Simulation summary

Zn6IrRhSr2 [R-3m, No. 166]
functional: r2SCAN
cell volume per atom: 21.3 A^3/atom

Pu7AsBr12 [R-3, No. 148]
functional: r²SCAN+U
Js: 0.66 T
spin polarisation at the Fermi level: 100 %

Pd9Mn2Mo [P4/mmm, No. 123]
functional: r2SCAN
Mo–Pd nearest-neighbor distance: 2.72 Å
Pd–Pd nearest-neighbor distance: 2.72 Å
Mn–Pd nearest-neighbor distance: 2.73 Å

NbThN3 [Cmcm, No. 63]
functional: r²SCAN + SOC
valence-band spin-splitting energy: 0.00 meV
α (VB spin splitting): 0.00 eV Å
spin splitting ΔCB: 0.00 meV
conduction-band spin-splitting coefficient α: 0.00 eV Å

SnAuCu6 [P-6m2, No. 187]
functional: r2SCAN
real permittivity ε′ at 633 nm: -16
imaginary part of the dielectric constant at a wavelength of 633 nm: 9.2

Cs3HF2 [P-3m1, No. 164]
functional: r²SCAN+rVV10
mean Bader atomic volume of cesium: 37.3 Å^3
mean Bader atomic volume of hydrogen: 18.7 Å^3
mean Bader atomic volume of fluorine: 17.7 Å^3

Sr3As4 [Fdd2, No. 43]
functional: r²SCAN + SOC
valence-band spin-splitting energy: 1 meV
spin splitting ΔCB: 1 meV
conduction-band spin-splitting coefficient α: 0.11 eV Å

IrLa2Br [R-3m, No. 166]
functional: r²SCAN+rVV10
unscreened Drude plasma energy: 2.43 eV
minimum unscreened plasma energy over polarizations: 1.09 eV
lowest plasmon energy ħω_pl: 5.45 eV
fraction of incident sunlight absorbed by an opaque specimen: 60 %
visible light transmittance of a 10 nm film: 61 %
hyperbolic bandwidth: 0.00 eV

rubidium tetrafluoroberyllate [Pnma, No. 62]
functional: r2SCAN
ratio of bulk to shear moduli (K/G): 1.92
longitudinal acoustic velocity: 3.84 km/s
S-wave velocity VS: 2.13 km/s
mean acoustic wave velocity: 2.37 km/s
θ_Debye: 278 K
minimum lattice thermal conductivity κ_min: 0.70 W/m·K

Cs2SnIBrCl2 [I4mm]
functional: r²SCAN+rVV10
electric field gradient Vzz at Br: 13.7 ×10²¹ V/m²
EFG asymmetry parameter η at the Br site: 0.00
magnitude of the Br quadrupole coupling constant: 102 MHz
highest NQR transition frequency for Br: 51.0 MHz
electric field gradient Vzz at Cl: 9.80 ×10²¹ V/m²
EFG asymmetry parameter η at the Cl site: 0.16

Zn4Cu5Ca2 [Fmmm, No. 69]
functional: r2SCAN
magnitude of the Zn quadrupole coupling constant: 13.6 MHz
highest NQR transition frequency for Zn: 4.00 MHz

Mg4La2Ca3 [P-3m1, No. 164]
functional: r2SCAN
Js: 0.048 T
spin polarisation at the Fermi level: 7 %